Computed values

| compound | space group | system | method | remark | result |
|---|---|---|---|---|---|
| Li2ZrWO6 | R3 | neutral antisite Li on the W sublattice (LiW), supercell of 40 atoms | DFT-PBE | - | net spin moment of the cell 5 μB; largest spin moment on one atom 0.747 μB |
| ZrGeO4 | P4/nbm | Bi atom occupying a Ge lattice site (BiGe), substitution level 1/4 | DFT-PBEsol | - | net spin moment of the cell 0.969 μB; largest spin moment on one atom 0.122 μB |
| Cs6Cl5Br | Cmmm | neutral Cl vacancy (VCl) (site 2 of 3), supercell of 24 atoms | PBE+D3(BJ) | - | net spin moment of the cell 1.008 μB; largest spin moment on one atom 0.012 μB |
| TiCrN2 | P4/mmm | Ni atom occupying a Cr lattice site (NiCr), substitution level 1/8 | DFT (r2SCAN) | doubtful: two programs disagree under PBEsol | net spin moment of the cell 19.61 μB |
| GeHf2O6 | C222 | N atom occupying an O lattice site (NO) (next to 2 Hf), dopant: N, 16.7% | rSCAN | - | net spin moment of the cell 1 μB; largest spin moment on one atom 0.291 μB |
| Ga2Al3As5 | Cm | Pb atom occupying a Ga lattice site (PbGa) (site 2 of 2), substitution level 1/6 | LAK | doubtful | net spin moment of the cell 0.250 μB; largest spin moment on one atom 0.028 μB |
| gamma-Si3N4 | Fd-3m | In atom occupying a Si lattice site (InSi) (6-fold site), substitution level 1/12 | AM05 | doubtful | net spin moment of the cell 0.330 μB; largest spin moment on one atom 0.039 μB |
| Ni2HfTiO6 | R3 | Sb substituting for Ni (site 2 of 2), 1 in 8 | DFT-PBE | doubtful | net spin moment of the cell 13 μB |
| TlAlF4 | I4/mcm | neutral F vacancy (2-fold site), 24-atom cell | DFT-PBE | - | net spin moment of the cell 1 μB; largest spin moment on one atom 0.294 μB |
| InAl5P6 | P3m1 | neutral P vacancy (VP) (site 5 of 6), supercell of 48 atoms | hybrid DFT (HSE06) | doubtful | net spin moment of the cell 0.500 μB; largest spin moment on one atom 0.040 μB |
| Mg3ZnO4 | Cmmm | neutral Mg vacancy (site 2 of 2), 32-atom cell | PBEsol+D3 | - | net spin moment of the cell 2 μB; largest spin moment on one atom 0.258 μB |
| Mg2Zn3O5 | R-3m | Cu atom occupying a Zn lattice site (CuZn) (site 1 of 2), dopant: Cu, 11.1% | DFT-PBE | - | net spin moment of the cell 1 μB; largest spin moment on one atom 0.589 μB |